Computed values

Task: estimate the LAK on r2SCAN geometries result for an In atom (bonded to 5 O; to 6 O without the defect; 2.36 Å from the defect) at an O vacancy (charge 0; the missing O was bonded to 2 In and 1 Ga; nearest metals In at 2.4 Å, In at 2.5 Å, Ga at 3.1 Å, Ga at 3.4 Å and In at 3.5 Å) in a-InGaZnO<sub>4</sub> (low density, 5.24 g/cc) (remark: such values missed their lab check, which had only other elements; a learned potential made the glass).
Answer: quadrupole coupling C_Q of ¹¹⁵In 119 MHz